DFT results

formula; case; functional; remark; log10 θ_mol,eq (fractional, non-reactive) at 250 °C
clean Ru(0001) surface; "tris(dimethylamino)silane adsorbed on a full inhibitor layer of butanethiol (bound by BuSH → C4H9S* + ½ H2; 5.7 per nm²), less one molecule per cell,, 1.57 nm² cell, gas at 10 Pa"; transition-state theory on r²SCAN+rVV10; "not checked against measurements; with estimated vibrations"; -9.4
clean Pt(111) surface; "tricarbonyl(trimethylenemethane)ruthenium adsorbed on a full inhibitor layer of 3-hexyne (bound by hexyne → C6H9* + ½ H2; 3.0 per nm²), less one molecule per cell,, 1.67 nm² cell, gas at 10 Pa"; transition-state theory on optB88-vdW//r²SCAN+rVV10; "not checked against measurements; it binds more strongly between the inhibitors; rates may be too high at low temperature; with estimated vibrations"; -13.3
Si(100)-(2×1), with one NH2 and one H on each dimer, and every NH2 on the same side of the row; "tetrakis(dimethylamido)hafnium adsorbed on a full inhibitor layer of butanethiol (bound by BuSH + NH2* → C4H9S* + NH3; 3.4 per nm²), less one molecule per cell,, 1.18 nm² cell, gas at 10 Pa"; transition-state theory on r²SCAN+rVV10; "not checked against measurements; with estimated vibrations"; -7.9
clean (100)-oriented TiN surface; "tricarbonyl(trimethylenemethane)ruthenium adsorbed on a full inhibitor layer of pinacolborane (bound by HBpin → HBpin*; 2.2 per nm²), 1.78 nm² cell, gas at 10 Pa"; transition-state theory on optB88-vdW//r²SCAN+rVV10; "not checked against measurements; with estimated vibrations"; -9.5